Computed values

trigonal GaBiTeO6 (space group P312), tin dopant on a bismuth site (Sn_Bi) | HSE06 | transition level above valence band (+1/-1): 1.96 eV | transition level below conduction band (+1/-1): 1.63 eV
trigonal ordered Mg0.5Cd0.5Se (space group P3m1), hydrogen interstitial defect (H_i) | HSE06 | transition level above valence band (+1/-1): 1.73 eV | transition level below conduction band (+1/-1): 0.63 eV
monoclinic hafnium dioxide, sulfur–nitrogen complex (S_O–N_O) | HSE06 (remark: a level of N_O–S_O may be missing) | transition level above valence band (+1/-1): 2.92 eV | transition level below conduction band (+1/-1): 2.77 eV
triclinic aluminum orthovanadate (space group P-1), silicon dopant on a vanadium site (Si_V), Wyckoff position 2i (0.2, 0.1, 0.84) | r²SCAN with HSE06 band edges (remark: further charges may be stable) | transition level above valence band (0/-1): 1.87 eV | transition level below conduction band (0/-1): 2.85 eV
monoclinic CdMg5S6 (space group C2/m), magnesium interstitial (Mg_i) | HSE06 (remark: further charges may be stable) | transition level above valence band (+2/+1): 2.34 eV | transition level below conduction band (+2/+1): 0.73 eV
β-antimony(III,V) oxide (space group C2/c), carbon dopant on an oxygen site (C_O), Wyck. 8f, x/a = 0.19, y/b = 0.45, z/c = 0.68 | HSE06 (remark: further charges may be stable) | transition level above valence band (+4/+3): 0.34 eV | transition level below conduction band (+4/+3): 3.18 eV | transition level above valence band (+3/+2): 0.35 eV | transition level below conduction band (+3/+2): 3.16 eV | transition level above valence band (+2/-1): 1.74 eV | transition level below conduction band (+2/-1): 1.77 eV
trigonal ScAgSe2 (space group P-3m1), hydrogen interstitial defect (H_i) | r²SCAN with HSE06 band edges | transition level above valence band (+1/-1): 0.74 eV | transition level below conduction band (+1/-1): 0.77 eV
high-barium disilicate, fluorine dopant on an oxygen site (F_O), Wyck. 8f, x/a = 0.23, y/b = 0.01, z/c = 0.91 | HSE06 | transition level above valence band (+1/-1): 4.98 eV | transition level below conduction band (+1/-1): 1.59 eV
tetragonal ordered BeTe0.75Se0.25 (space group P-4m2), missing selenium atom (v_Se) | r²SCAN with HSE06 band edges | transition level above valence band (+2/+1): 1.36 eV | transition level below conduction band (+2/+1): 1.27 eV | transition level above valence band (+1/0): 1.56 eV | transition level below conduction band (+1/0): 1.07 eV | transition level above valence band (0/-2): 2.12 eV | transition level below conduction band (0/-2): 0.51 eV
monoclinic ZrAc2Cs2Se6 (space group C2/m), fluorine dopant on a selenium site (F_Se), 8j, frac. coords. 0.21 0.15 0.69 | r²SCAN+rVV10 with HSE06 band edges (remark: further charges may be stable) | transition level above valence band (+1/0): 2.32 eV | transition level below conduction band (+1/0): 0.37 eV
4H-SiC (space group P63mc), O on C's site next to interstitial N | r2SCAN (remark: O_C–N_i(+1) can rearrange into a lower defect; O_C–N_i(0) can rearrange into a lower defect; O_C–N_i can rearrange into a lower defect) | transition level above valence band (+1/0): 1.53 eV
molybdenite (molybdenum(IV) sulfide) (space group P6_3/mmc), rhodium dopant on a molybdenum site (Rh_Mo) | HSE06 | transition level above valence band (+1/0): 0.31 eV | transition level below conduction band (+1/0): 1.14 eV | transition level above valence band (0/-1): 0.71 eV | transition level below conduction band (0/-1): 0.74 eV
Cu2Ga2TeS3 (space group C2), Mg on Cu's site | r²SCAN with HSE06 band edges (remark: further charges may be stable) | transition level above valence band (+1/-1): 1.69 eV | transition level below conduction band (+1/-1): 0.08 eV
Sr5Al2Sb6 (space group Pnma), Sn on Sb's site, site 4c at 0.5 0.25 0.91 | HSE06 | transition level above valence band (0/-1): 0.28 eV | transition level below conduction band (0/-1): 1.01 eV
rhombohedral TaBa3NaO6 (space group R-3c), antisite sodium on the barium sublattice (Na_Ba) | r²SCAN with HSE06 band edges | transition level above valence band (0/-1): 1.05 eV | transition level below conduction band (0/-1): 3.87 eV
wolframite-type ScNbO4 (space group P2/c), interstitial H | DD-RSH-CAM (remark: further charges may be stable) | transition level above valence band (+1/0): 4.91 eV | transition level below conduction band (+1/0): 1.39 eV
2H-gallium(III) arsenide, missing arsenic atom (v_As) | DD-RSH-CAM (remark: further charges may be stable) | transition level above valence band (+1/-1): 0.73 eV | transition level below conduction band (+1/-1): 0.79 eV | transition level above valence band (-1/-3): 1.17 eV | transition level below conduction band (-1/-3): 0.36 eV
2H-zinc(II) selenide, aluminum dopant on a zinc site (Al_Zn) | HSE06 | transition level above valence band (+1/0): 2.43 eV | transition level below conduction band (+1/0): 0.02 eV [measured: ZnSe (F-43m): defect level below the conduction band 25.7 meV (for Al, donor, Zn site), defect level below the conduction band 26.3 meV (for Al, donor)]
monoclinic DyTb2Cs3S6 (space group C2/m), antisite dysprosium on the terbium sublattice (Dy_Tb) | HSE06 (remark: 4f levels left out) | transition level above valence band (+2/0): 0.04 eV | transition level below conduction band (+2/0): 2.95 eV
orthorhombic GaLa3O6 (space group Cmc2_1), chlorine dopant on an oxygen site (Cl_O), 4a (0, 0.45, 0.7) | r²SCAN with HSE06 band edges | transition level above valence band (+1/-1): 4.13 eV | transition level below conduction band (+1/-1): 1.35 eV
monoclinic gallia, zinc–nitrogen complex (Zn_Ga–N_O) | HSE06 (remark: N_O–Zn_Ga(+6) is lower with its parts further apart; N_O–Zn_Ga(+6) may not be converged; the host may rearrange around N_O–Zn_Ga(+4)) | transition level above valence band (+6/+4): 0.37 eV | transition level below conduction band (+6/+4): 3.82 eV
CaGa2Se4 (space group I422), Si on Ga's site | r²SCAN+rVV10 with HSE06 band edges (remark: further charges may be stable) | transition level above valence band (+1/-1): 2.37 eV | transition level below conduction band (+1/-1): 0.25 eV
orthorhombic palladium(IV) fluoride (space group Fdd2), oxygen dopant on a fluorine site (O_F), 16b site (0.11, 0.09, 0.26) | r²SCAN with HSE06 band edges | transition level above valence band (+1/0): 0.53 eV | transition level below conduction band (+1/0): 2.44 eV | transition level above valence band (0/-1): 2.59 eV | transition level below conduction band (0/-1): 0.39 eV
cubic zinc telluride (space group F-43m), antisite zinc on the tellurium sublattice (Zn_Te) | r²SCAN+rVV10 with HSE06 band edges | transition level above valence band (+2/+1): 0.57 eV | transition level below conduction band (+2/+1): 1.75 eV | transition level above valence band (+1/0): 0.90 eV | transition level below conduction band (+1/0): 1.42 eV | transition level above valence band (0/-1): 1.28 eV | transition level below conduction band (0/-1): 1.04 eV